Computed values

Task: estimate the DFT (r2SCAN) result for F6MoV (Fm-3m).
Answer: volume 15.7 Å³/atom

Q: What does r2SCAN+U give for Cr2NiO6Si (P-1)?
A: The volume is 10.0 Å³/atom.